| Compound | Symmetry | Method | Result |
|---|---|---|---|
| Pb2GeSi9 | P3m1 | HSE06 hybrid DFT | lowest optical phonon at the zone centre (negative if imaginary) 30.40 cm⁻¹ |
| SrCaCd2 | Amm2 | DFT (PBEsol) | density of states within about 0.2 eV of the Fermi level 0.914 states/eV per atom; mean Fermi velocity 3.907 10⁵ m/s; shear modulus (Hill average) 11.68 GPa; Young's modulus (Hill average) 30.80 GPa; Drude plasma energy (mean over directions) 4.093 eV; resistivity times mean free path, ρλ (mean over directions) 14.92 10⁻¹⁶ Ω m² |
| AgInSn2 | P4/mmm | AM05 | density of states within about 0.2 eV of the Fermi level 0.391 states/eV per atom; mean Fermi velocity 9.614 10⁵ m/s |
| Ti3Mo2Zr3C8 | P3m1 | PET-OMAD-S (machine-learned potential) | shear modulus (Hill average) 36.96 GPa; Young's modulus (Hill average) 103.2 GPa; elastic constant C11 230.4 GPa; elastic constant C12 164.7 GPa; elastic constant C13 144.6 GPa; elastic constant C33 168.3 GPa |